Crystal; Case; Theory; Remark; net per-cycle Ir growth at 100 °C [atoms/nm²]
thermal Ir ALD on Ir(211) with CpIr(C2H4)2 as the precursor and H2 as the co-reactant; doses: 10 Pa for 2 s then 100 Pa for 10 s, with 5 s purges; a mean-field microkinetic model on r²SCAN+rVV10//rev-vdW-DF2 (worse than guessing on published processes); "this model missed its lab check; every site acts as a step edge in the model; the precursor already loosens a ligand as it lands; the model has no sink for the precursor's carbon, so any that stays limits growth; no growth of Ir, with solid C favoured; that may be false, as this functional puts deposition too far uphill; not yet steady"; 0.12